Calculated properties

HSE06 gives a magnesium substitutional adjacent to an oxygen substitutional in diamond (carbon) (net charge -1, electron spin 1/2, roughly Cs local symmetry) a total spin population on the C atoms of 0.90 electrons, a total spin population on the Mg atoms of 0.01 electrons and a total spin population on the O atoms of 0.09 electrons. PBEsol on HSE06 geometries predicts that silicon-site magnesium adjacent to carbon-site phosphorus in 4H-silicon carbide (space group P63mc) (4H polytype, q = 0, S = 1/2, kk configuration on C and Si sites, near-Cs symmetry) has a total spin population on the C atoms of 0.86 electrons, a total spin population on the Mg atoms of 0.04 electrons, a total spin population on the P atoms of 0.02 electrons and a total spin population on the Si atoms of 0.08 electrons. r2SCAN on HSE06 geometries predicts that oxygen-site carbon adjacent to oxygen-site carbon in ferroelectric orthorhombic hafnia (net charge +1, electron spin 1/2, host O sites with 4 bonds to Hf averaging 2.18 Å and 4 averaging 2.18 Å, symmetry close to C1) (remark: the electron may be partly the host's own) has a total spin population on the C atoms of 0.54 electrons, a total spin population on the Hf atoms of 0.27 electrons and a total spin population on the O atoms of 0.20 electrons. r2SCAN on HSE06 geometries gives oxygen-site carbon adjacent to oxygen-site carbon in monoclinic zirconium dioxide (net charge +1, electron spin 1/2, host O sites with 3 bonds to Zr averaging 2.09 Å and 3 averaging 2.09 Å, symmetry close to C1) a total spin population on the C atoms of 0.47 electrons, a total spin population on the O atoms of 0.18 electrons and a total spin population on the Zr atoms of 0.35 electrons.